Computed values

- hydroxylated α-Al2O3(0001) (15.3 bridging OH nm⁻²), reaction O-H* + O-W(NtBu)2(NMe2)* → (O)2W(NtBu)2* + HNMe2 (later ligand exchange; following O-H* + W(NtBu)2(NMe2)2 → O-W(NtBu)2(NMe2)* + HNMe2; the grafted W is bonded to one O and two OH of the surface), slab area 1.37 nm² per cell: RPBE//r2SCAN+rVV10 (remark: not checked against measurements; other bonds change too) ΔE_rxn (to separated products) 0.27 eV, energy required to desorb the gaseous product 0.23 eV
- reaction SiHCl3* → SiHCl2* + Cl* on Si-terminated tetragonal MoSi2(112) precovered with 3.6 (Cp) per nm², cell cross-section 1.65 nm^2: RPBE//rev-vdW-DF2 (remark: not checked against measurements; the layer rearranges into a higher form than its reference, and a lower one may exist; the search may have missed a lower arrangement of the layer) energy change of the surface reaction, each species adsorbed on its own 1.04 eV
- the reaction Ni(Me-amd)* → Ni(CH3NC(CH3)NCH2)* + H* on Ni/Si-terminated NiSi(010) (axes b < a < c), Me-amd: N,N'-dimethylacetamidinate: r2SCAN+rVV10//rev-vdW-DF2 (remark: this method puts whole depositions too far uphill) energy change of the surface reaction, each species adsorbed on its own -0.65 eV
- dissociation of adsorbed CH3C(CH3)NCHCH2 into CH3C(CH3)NCHCH* and H* on Al-terminated Ni2Al3(10-11): r2SCAN+rVV10//rev-vdW-DF2 (remark: not checked against measurements) energy change of the surface reaction, each species adsorbed on its own 0.34 eV
- low-quartz SiO2 (0001) surface capped with F at 9.7 atoms per nm², etch step (*O)2SiF2 + HF(g) + NH3(g) → (*O)SiF3 + *OH + NH3(g) (HF breaking the Si-O back bond, with NH3 as the proton's relay), supercell cross-section 1.44 nm²: HSE06-D3(BJ)//r2SCAN+rVV10 with a CCSD(T) cluster correction (remark: not checked against measurements) net energy change from isolated reactants to isolated products 0.03 eV, energy change on forming the adsorbed products from the separated reactants -0.57 eV
- CH3CH(ads) → CH3(ads) + CH(ads) on mixed-terminated (Hf/N) HfN(100): rev-vdW-DF2 (remark: not checked against measurements) energy change of the surface reaction, each species adsorbed on its own 0.23 eV
- reaction Al(N(CH3)2)3Cl* → Al(N(CH3)2)3* + Cl* on Al/Cu-terminated θ-CuAl2(101): rev-vdW-DF2 (remark: this method puts whole depositions too far uphill; the surface itself rearranges) energy change of the surface reaction, each species adsorbed on its own -0.02 eV
- reaction Ir(C2H4)2(Cp)* + O* → Ir(cyclo[CCHCHCHCH])(C2H4)2* + OH* on Ir(100): rev-vdW-DF2 (remark: this method puts whole depositions too far uphill; an adsorbate's ring lies on the surface, and has nearly left its metal) energy change of the surface reaction, each species adsorbed on its own -3.51 eV